Within r²SCAN, YSc2O4 (Cmcm) is found to have a shear modulus of 101 GPa and a Young's modulus of 257 GPa.
Within r2SCAN+rVV10, Ca4PbTe5 (R-3m) is found to have a shear modulus of 27 GPa and a Young's modulus of 66 GPa.
Within r²SCAN, In2SeS (R3m) is found to have a shear modulus of 12 GPa and a Young's modulus of 31 GPa.
Within r2SCAN+U, nickel(II) chlorate (Ni(ClO3)2) (P2_1/c) is found to have a shear modulus of 22 GPa and a Young's modulus of 53 GPa.
Li3O (R-3c) was studied in r²SCAN, where its shear modulus equals 7 GPa and its Young's modulus equals 18 GPa.
CsRb2TlNd4Te8 (C2/m) was studied in r2SCAN+rVV10, where its shear modulus equals 18 GPa and its Young's modulus equals 45 GPa.
Within r²SCAN, sodium iodide (NaI) (P6_3/mmc) is found to have a shear modulus of 10 GPa and a Young's modulus of 24 GPa. Experimentally, NaI (Fm-3m) has a shear modulus of 8.4 GPa and a Young's modulus of 22 GPa.
Within r²SCAN, Zr2BS (P63/mmc) is found to have a shear modulus of 108 GPa and a Young's modulus of 260 GPa.
RbCuTe2Se2 (P2_12_12_1) was studied in r²SCAN, where its shear modulus equals 8 GPa and its Young's modulus equals 20 GPa.
Nd2CoGe2 (C2/m) was studied in r²SCAN, where its shear modulus equals 47 GPa and its Young's modulus equals 115 GPa.
pyrite-type platinum diphosphide was studied in r²SCAN, where its shear modulus equals 133 GPa and its Young's modulus equals 324 GPa.
Zn2GeSe4 (I-42m) was studied in r2SCAN+rVV10, where its shear modulus equals 24 GPa and its Young's modulus equals 62 GPa.
Within r²SCAN, Nb3SiO6F6 (Im-3m) is found to have a shear modulus of 79 GPa and a Young's modulus of 206 GPa.
corundum-type dititanium trioxide was studied in GGA-PBEsol, where its shear modulus equals 89 GPa and its Young's modulus equals 237 GPa. Measurements on it find a shear modulus of 94.5 GPa.
Within GGA-PBEsol, Y4ZrRh2N (C2/c) is found to have a shear modulus of 35 GPa and a Young's modulus of 93 GPa.
V3Zn2N (P4_132) was studied in r²SCAN, where its shear modulus equals 136 GPa and its Young's modulus equals 336 GPa.
α-manganous sulfate was studied in r2SCAN+U, where its shear modulus equals 37 GPa and its Young's modulus equals 94 GPa.
Ba2OSe (Pmmn) was studied in r2SCAN+rVV10, where its shear modulus equals 17 GPa and its Young's modulus equals 45 GPa.
Within r2SCAN+rVV10, sodium cuprate(III) (NaCuO2) (C2/m) is found to have a shear modulus of 40 GPa and a Young's modulus of 102 GPa.
Within r²SCAN, Na2CdSiO4 (Pc) is found to have a shear modulus of 27 GPa and a Young's modulus of 72 GPa.
BaGe2P2 (P4_2mc) was studied in r²SCAN, where its shear modulus equals 35 GPa and its Young's modulus equals 86 GPa.
inverse Heusler Fe2NiSi was studied in r²SCAN, where its shear modulus equals 94 GPa and its Young's modulus equals 246 GPa.
Within r²SCAN, Mg3Ga2Al2B8 (P-3m1) is found to have a shear modulus of 97 GPa and a Young's modulus of 237 GPa.
SrNd2B15H2 (I4/mmm) was studied in r²SCAN, where its shear modulus equals 93 GPa and its Young's modulus equals 225 GPa.
Ga3AlSb4 (I-42m) was studied in r2SCAN+rVV10, where its shear modulus equals 34 GPa and its Young's modulus equals 85 GPa.
L21 DyCu2In was studied in r²SCAN, where its shear modulus equals 45 GPa and its Young's modulus equals 117 GPa.
Nd2PdPtO5 (P2/m) was studied in r²SCAN, where its shear modulus equals 61 GPa and its Young's modulus equals 162 GPa.
Within r2SCAN+U, PbCu6O8 (Fm-3m) is found to have a shear modulus of 42 GPa and a Young's modulus of 116 GPa.
CdGa3SnP5 (P1) was studied in r2SCAN+rVV10, where its shear modulus equals 45 GPa and its Young's modulus equals 114 GPa.
Within r²SCAN, ScRu2Sb (Fm-3m) is found to have a shear modulus of 115 GPa and a Young's modulus of 290 GPa.
Within r2SCAN+rVV10, LiIn4P3TeS (Imm2) is found to have a shear modulus of 23 GPa and a Young's modulus of 61 GPa.
NaBaAgSiTe4 (I-4) was studied in r²SCAN, where its shear modulus equals 11 GPa and its Young's modulus equals 29 GPa.